First-principles data

GGA-PBE gives a sheet of NbWTe4 [Cm] (2 layers) a density of states within about 0.2 eV of the Fermi level of 0.534 states/eV per atom. GGA-PBE predicts that a Mn$_3$Sn(0001) slab [P6$_3$/mmc] (6.4 Å film) has a density of states within about 0.2 eV of the Fermi level of 1.202 states/eV per atom, a spin polarisation near the Fermi level of -11.35 % and a largest spin moment on one atom of 2.349 μB. r²SCAN gives a bcc Mo(1 1 0) slab (15.6 Å film) a density of states within about 0.2 eV of the Fermi level of 0.709 states/eV per atom. r²SCAN gives a (110) film of MoNi (about 11 Å thick ({100} on the underlying cubic axes), with Pt for the outermost Ni) a density of states within about 0.2 eV of the Fermi level of 0.975 states/eV per atom. GGA-PBE gives ordered Zr$_{0.5}$Ti$_{0.5}$N [R$\bar{3}$m] a density of states within about 0.2 eV of the Fermi level of 0.364 states/eV per atom. DFT-LDA predicts that TaMnIrAl [F$\bar{4}$3m] (remark: doubtful) has a density of states within about 0.2 eV of the Fermi level of 0.040 states/eV per atom. GGA-PBE predicts that a FeCo$_3$(1 1 0) slab [Pmmm] (8.0 Å film) has a density of states within about 0.2 eV of the Fermi level of 1.056 states/eV per atom, a spin polarisation near the Fermi level of -58.26 % and a largest spin moment on one atom of 2.628 μB. GGA-PBEsol predicts that the (10-10) surface of Re [P63/mmc] (9.6 Å film) has a density of states within about 0.2 eV of the Fermi level of 0.881 states/eV per atom. GGA-PBEsol gives a (101) film of MoCo (about 8 Å thick ({111} on the underlying cubic axes), with Rh for the outermost Co) a density of states within about 0.2 eV of the Fermi level of 1.095 states/eV per atom. GGA-PBEsol gives a Sb$_2$Te$_3$(1 0 0) slab [Immm] (6.5 Å film) (remark: doubtful) a density of states within about 0.2 eV of the Fermi level of 0.432 states/eV per atom. r²SCAN predicts that the (001) surface of Cu3Al2 [C2/m] (15.5 Å film) has a density of states within about 0.2 eV of the Fermi level of 0.275 states/eV per atom. optB88-vdW predicts that a η-AuSn$_4$(0 1 0) slab [Ccce] (11.8 Å film) (remark: doubtful) has a density of states within about 0.2 eV of the Fermi level of 0.527 states/eV per atom. rev-vdW-DF2 gives a Hf$_2$W$_2$N$_5$(0 1 0) slab [C2/m] (6.4 Å film) a density of states within about 0.2 eV of the Fermi level of 0.337 states/eV per atom. GGA-PBEsol predicts that a B2 AgSc(1 1 0) slab [Pm$\bar{3}$m] (12.0 Å film) has a density of states within about 0.2 eV of the Fermi level of 0.960 states/eV per atom. DFT-LDA predicts that a sheet of CrPI [R3m] (1 layer) has a density of states within about 0.2 eV of the Fermi level of 0.634 states/eV per atom, a spin polarisation near the Fermi level of 99.29 % and a largest spin moment on one atom of 2.610 μB. RPBE predicts that an ordered Hf$_{0.5}$Ti$_{0.5}$Si$_2$(1 1 0) slab [F222] (6.4 Å film) has a density of states within about 0.2 eV of the Fermi level of 0.430 states/eV per atom.